Simulation summary

Fe3GaO8Zn2 in R-3m, #166 by r2SCAN+U, with HSE06's ε∞ -> static relative permittivity 13.7